Computed values

A substitutional Ni impurity at the Fe site in Sr3TiFe2O9 (No. 164) (1 of 6 replaced) was studied in r2SCAN+rVV10, where its density of states within about 0.4 eV of the Fermi level equals 0.103 states/eV per atom, its spin polarisation near the Fermi level equals 65.76 %, its net spin moment of the cell equals 20 μB and its largest spin moment on one atom equals 3.210 μB.
Within PET-OMAD-S (machine-learned potential), In3GaAl8As12 (No. 8) is found to have a bulk modulus of 63 GPa.
Within HSE06, NbRuN (No. 129) is found to have a density of states within about 0.4 eV of the Fermi level of 0.313 states/eV per atom, a shear modulus (Hill average) of 180.7 GPa, a Young's modulus (Hill average) of 455.3 GPa, an elastic constant C11 of 583.9 GPa, an elastic constant C12 of 264.7 GPa and an elastic constant C13 of 167.7 GPa.
Within v2-sregTM, Sc5Sb4S (No. 139) is found to have a calculated band gap of 0.0 eV.
Within r2SCAN+SOC, a neutral Rh vacancy defect in RhHg2 (No. 123) (calculated in a cell of 24 atoms) is found to have a density of states within about 0.4 eV of the Fermi level of 0.388 states/eV per atom.
A neutral Ni vacancy in TaCo2Ni (P4/mmm) (32-atom cell) was studied in r2SCAN, where its density of states within about 0.4 eV of the Fermi level equals 0.423 states/eV per atom, its spin polarisation near the Fermi level equals -62.45 %, its net spin moment of the cell equals 6.864 μB and its largest spin moment on one atom equals 0.671 μB.
A substitutional N impurity at the O site (site 5 of 5) in Co2B2O5 (cobalt pyroborate) (No. 2) (1 of 20 replaced) was studied in r2SCAN (remark: doubtful), where its calculated widest gap near the Fermi level equals 0.563 eV.
Within SevenNet-0 (machine-learned potential), YScAsTe (No. 160) is found to have a lowest optical phonon at the zone centre (negative if imaginary) of 90.04 cm⁻¹.
A neutral O interstitial in YTiNO2 (I212121) (40-atom cell) was studied in HISS, where its calculated widest gap near the Fermi level equals 2.419 eV and its calculated gap between filled and empty levels equals 2.419 eV.
A substitutional Sb impurity at the As site in GaAlNAs (No. 17) (1 of 8 replaced) was studied in PBEsol, where its substitution energy equals 1.4 eV.
A substitutional Ag impurity at the Zn site in Ir3Zn (No. 139) (1 of 8 replaced) was studied in PET-OMAD-S (machine-learned potential), where its substitution energy equals 1.6 eV.
Within BEEF-vdW, a (001) slab of NiSiO3 (nickel metasilicate) (No. 15) (thickness t = 7.3 Å) is found to have a largest spin moment on one atom of 1.610 μB.
A (010) slab of YSeO3F (No. 11) (thickness t = 3.5 Å) was studied in rev-vdW-DF2 (remark: doubtful: it includes the strain energy of another functional's geometry), where its surface energy equals 0.6 J/m².
A substitutional S impurity at the Si site in Mg2Si (dimagnesium silicide) (No. 225) (1 of 16 replaced) was studied in vdW-DF (remark: doubtful), where its net spin moment of the cell equals 0.190 μB and its largest spin moment on one atom equals 0.009 μB.
A (100) slab of Ga4AlN3P2 (No. 5) (thickness t = 7.7 Å) was studied in r2SCAN (remark: doubtful: the cells may differ in a second way, such as a distortion that only some of them made, so their differences needn't come from the stated change), where its calculated smallest direct gap equals 1.132 eV.
Y2GaGe2 (No. 12) was studied in r2SCAN, where its calculated band gap equals 0.0 eV.